- HfZrCN [C2/m], 1 + 1 superlattice: GGA-PBEsol mean N–neighbor distance (6 nearest neighbors) 2.300 Å, mean C–neighbor distance (6 nearest neighbors) 2.286 Å
- SnGaTi4 [No. 187], (1+1) SL: GGA-PBEsol calculated band-gap energy 0.00 eV
- GaAlPAs [No. 25], (1+1) SL: PBE+D3 hole effective mass mh* harmonically averaged over directions 0.218 m_e
- TiZrSiGe [No. 6], (1+1) SL: r²SCAN (remark: doubtful: it includes the strain energy of another functional's geometry) E_f -0.80 eV/atom
- ZnSnSe2, two-dimensional crystal, parallel bilayer, Se-on-Se stacking: LDA (remark: doubtful) electron affinity 6.07 eV
- GaSe, sheet: PBE+D3(BJ) lattice parameter a 3.770 Å, mean nearest-neighbor separation 2.463 Å, thickness d from the bottommost to the topmost atom 4.817 Å
- CdMgSi2As4 [No. 82]: r²SCAN lattice parameter a 5.913 Å, unit-cell edge length c 10.82 Å, mass per unit volume 4.323 g/cm^3, mean nearest-neighbor separation 2.429 Å, mean As–neighbor distance (4 nearest neighbors) 2.497 Å
- NiPd [P4/nmm], 2 + 2 superlattice: GGA-PBEsol mass per unit volume 10.92 g/cm^3, mean nearest-neighbor separation 2.495 Å, lattice parameter a 2.659 Å, unit-cell edge length c 7.107 Å, mean Ni–neighbor distance (12 nearest neighbors) 2.550 Å, mean Pd–neighbor distance (12 nearest neighbors) 2.677 Å